First-principles data

| formula | system | theory | remark | result |
|---|---|---|---|---|
| β-phase Si<sub>3</sub>N<sub>4</sub> (0001) surface functionalized with NH<sub>2</sub> at 6.0 groups/nm² and NH at 6.0 groups/nm² | etch step (*N)2SnF2 + H2O(g) → (*N)SnF2(OH) + *NH (H2O breaking the Sn-N back bond; once the site has reacted with 1 HF; Sn in place of the reacting Si atom; the site also has a dative bond to *NH2), cell area 1.50 nm² | r²SCAN+rVV10 | - | E<sub>HOMO</sub> − E<sub>vac</sub> of the slab before reaction -4.71 eV; energy of the lowest unoccupied state of the initial slab, referenced to vacuum -1.01 eV; outward dipole moment of the cell with the products adsorbed, relative to the unreacted surface -0.45 e Å |
| low-cristobalite SiO<sub>2</sub>(101) carrying 4.9 single silanol (≡Si–OH) sites per nm² | etch step (*O)3TiF + HCl(g) → (*O)2TiClF···*OH (HCl adding across the Ti-O back bond; Ti in place of the reacting Si atom), cell area 1.63 nm² | r²SCAN+rVV10 | - | E<sub>HOMO</sub> − E<sub>vac</sub> of the slab before reaction -8.26 eV; energy of the lowest unoccupied state of the initial slab, referenced to vacuum -3.30 eV; change in surface-normal dipole per cell at the TS vs. the pre-reaction surface (outward positive) -0.18 e Å |
| Si(100)-(2×1), with one NH2 and one H on each dimer, and every NH2 on the same side of the row | reaction N-H* + ZrCl4 → N-ZrCl3* + HCl (first ligand exchange), 1.18 nm² cell | r²SCAN+rVV10 | its k-points omit Γ, so the gap may be too wide | E<sub>HOMO</sub> − E<sub>vac</sub> of the slab before the reaction step -4.54 eV; E<sub>LUMO</sub> of the slab vs. vacuum (before the step) -3.02 eV; vacuum-aligned highest occupied eigenvalue of the slab in the final state without any gas-phase product -5.68 eV; E<sub>LUMO</sub> of the reacted slab vs. vacuum (any gas-phase product removed) -4.16 eV |